Calculated properties

compound & symmetry & case & functional & remark & result & experiment \\
\hline
ZnWO4 & P2/c, monoclinic & -2% [010] uniaxial strain & MACE-MPA-0+D3(BJ) (machine-learned potential) & - & lowest optical phonon at the zone centre (negative if imaginary) 98.54 cm⁻¹ & - \\
cinnabar-type HgSe & P3221, trigonal & - & r²SCAN & - & lowest optical phonon at the zone centre (negative if imaginary) 29.86 cm⁻¹; mean electronic relative permittivity 8.636; long-wavelength refractive index (mean over directions) 2.939 & HgSe (F-43m): refractive index 3.46 (at 589 nm); HgSe (zincblende, F-43m): electronic permittivity 15.9 \\
LiRhS2 & R-3m & - & PBEsol & doubtful: two programs disagree under PBEsol & lowest optical phonon at the zone centre (negative if imaginary) 148.0 cm⁻¹ & - \\
Ba4PBiO & I4mm & +1.5% shear strain between [100] and [001] & r²SCAN & - & lowest optical phonon at the zone centre (negative if imaginary) 31.68 cm⁻¹ & - \\
Ba2AuCu & P4/mmm & - & PBEsol & - & lowest optical phonon at the zone centre (negative if imaginary) 44.37 cm⁻¹; resistivity from phonons at 300 K (in the basal plane) 27.52 μΩ cm; resistivity from phonons at 300 K (along c) 30.45 μΩ cm; electron-phonon coupling constant λ 0.644; electrons' mean free path at 300 K 4.199 nm & - \\
MoPt4 & I4/m, tetragonal & +1% (001) biaxial strain, out-of-plane dimension fixed & r²SCAN & - & lowest optical phonon at the zone centre (negative if imaginary) 106.0 cm⁻¹ & - \\
Sr2CaPbTe4 & P2/m & - & LDA & - & lowest optical phonon at the zone centre (negative if imaginary) 38.16 cm⁻¹ & - \\
TiNbRu4Al2 & Pmm2, orthorhombic & - & PBEsol & - & lowest optical phonon at the zone centre (negative if imaginary) 124.0 cm⁻¹ & - \\
NiAuBi3 & P21/m, monoclinic & - & PET-OMat-S (machine-learned potential) & - & lowest optical phonon at the zone centre (negative if imaginary) 27.45 cm⁻¹ & - \\
CuNbF6 & Fm-3m, cubic & - & SevenNet-l3i5+D3(BJ) (machine-learned potential) & - & lowest optical phonon at the zone centre (negative if imaginary) -62.13 cm⁻¹ & - \\
ZnSnPAs & R3m & - & MACE-MPA-0 (machine-learned potential) & - & lowest optical phonon at the zone centre (negative if imaginary) 58.93 cm⁻¹ & - \\
Cd3Hg2Zn3S8 & P3m1, trigonal & 1.5 GPa & PET-MAD-S 1.6+D3(BJ) (machine-learned potential) & - & lowest optical phonon at the zone centre (negative if imaginary) 12.78 cm⁻¹ & - \\